Simulation summary

Hf$_{2}$CuAs (space group P2$_{1}$/m), (10$\bar{1}$) face by the study of adsorption in HSE06 (starting from r2SCAN's structures) → adsorption energy of H by HSE06 -0.57 eV
Ba$_{3}$CrO$_{6}$ (space group Cmc2$_{1}$), (110) face by the study of adsorption in HSE06 (starting from r2SCAN's structures) → adsorption energy of H by HSE06 -1.53 eV
BiNiSe (space group P2$_{1}$3), (100) face by the study of adsorption in HSE06 (starting from r2SCAN's structures) → adsorption energy of H by HSE06 0.119 eV, adsorption energy of CO by HSE06 -0.49 eV, adsorption energy of H less that of CO by HSE06 0.61 eV
Nb5S2 (space group I4/mmm), (001) surface by the study of adsorption in HSE06 (starting from r2SCAN's structures) → adsorption energy of H by HSE06 0.37 eV
Nb$_{3}$Ge$_{2}$ (space group P6$_{3}$/mcm), (0001) face by the study of adsorption in HSE06 (starting from r2SCAN's structures) → adsorption energy of H by HSE06 -1.09 eV, adsorption energy of N by HSE06 -2.02 eV, adsorption energy of H less that of N by HSE06 0.93 eV
Mg$_{2}$ZnO$_{3}$ (space group Immm), (130) face by the study of adsorption in HSE06 (starting from r2SCAN's structures) → adsorption energy of H by HSE06 1.372 eV
LiNi$_{3}$AlO$_{5}$ (space group Cm), (010) face, slab: large by the study of adsorption in HSE06 (starting from r2SCAN's structures) → adsorption energy of H by HSE06 1.04 eV
half-Heusler MgAuSn, (111) face by the study of adsorption in HSE06 (starting from r2SCAN's structures) (remark: on one of two sides that nearly tie) → adsorption energy of H by HSE06 -0.151 eV, adsorption energy of H less that of CO by HSE06 0.17 eV
Ti$_{5}$Nb$_{3}$ (space group Pmm2), (011) face by the study of adsorption in HSE06 (starting from r2SCAN's structures) (remark: on one of two sides that nearly tie) → adsorption energy of H by HSE06 -1.077 eV
BaCu2Zn3 (space group Cmcm), (110) surface by the study of adsorption in HSE06 (starting from r2SCAN+rVV10's structures) → adsorption energy of H by HSE06 -0.508 eV
Zr$_{3}$O (space group P6$_{3}$22), (11$\bar{2}$1) face by the study of adsorption in HSE06 (starting from r2SCAN's structures) (remark: on one of two sides that nearly tie) → adsorption energy of H by HSE06 -1.35 eV
NiPd$_{3}$Si$_{4}$ (space group P2$_{1}$/m), (012) face by the study of adsorption in HSE06 (starting from r2SCAN's structures) → adsorption energy of H by HSE06 -0.721 eV, adsorption energy of CO by HSE06 -0.69 eV, adsorption energy of H less that of CO by HSE06 -0.03 eV
NaAlTe$_{2}$ (space group I$\bar{4}$2d), (110) face by the study of adsorption in HSE06 (starting from r2SCAN's structures) → adsorption energy of H by HSE06 0.90 eV
Ti3CO (space group C2/c), (110) surface by the study of adsorption in HSE06 (starting from r2SCAN's structures) → adsorption energy of H by HSE06 -1.49 eV
L21 Ni$_{2}$ZrIn, (110) face by the study of adsorption in HSE06 (starting from r2SCAN's structures) → adsorption energy of H by HSE06 -1.006 eV, adsorption energy of CO by HSE06 -2.27 eV, adsorption energy of H less that of CO by HSE06 1.27 eV
AgAl3As2Se2 (space group P-4m2), (001) surface by the study of adsorption in HSE06 (starting from r2SCAN's structures) → adsorption energy of H by HSE06 1.57 eV